Calculated properties

We ran a mean-field microkinetic model on rev-vdW-DF2 (worse than guessing on published processes) on thermal ALD of NiAl on Al/Ni-terminated NiAl(110) from Ni(dmap)2, then AlH3(N(CH3)3) (doses: 10 Pa for 2 s then 100 Pa for 10 s, with 5 s purges, dmap: 1-dimethylamino-2-propoxide) (remark: this model missed its lab check; growth from the precursor alone may be false; the model has no sink for the precursor's carbon, so any that stays limits growth; unlimited, CVD-like growth from an endless supply of gas, off the film's composition, with solid Al2O3 favoured; the co-reactant alone keeps depositing its own metal; not yet steady) and found that its net Al GPC at 200 °C is 1.3e+07 atoms/nm² and its net Ni GPC at 200 °C is 1.8 atoms/nm².

We ran a mean-field microkinetic model on r²SCAN+rVV10//rev-vdW-DF2 (worse than guessing on published processes) on thermal ALD of Ni2Al3 on Al-terminated Ni2Al3(10-11) from NiCp2, then Al(N(CH3)2)3, then H2 (doses: 10 Pa for 2 s then 100 Pa for 10 s then 100 Pa for 10 s, with 5 s purges) (remark: this model missed its lab check; the model has no sink for the precursor's carbon, so any that stays limits growth; saturation is unsure, as dense layers rebuild the surface; no growth of Ni2Al3, with solid AlN favoured; that may be false, as this functional puts deposition too far uphill) and found that its net Al GPC at 100 °C is 0.00 atoms/nm² and its net Ni GPC at 100 °C is 0.00 atoms/nm².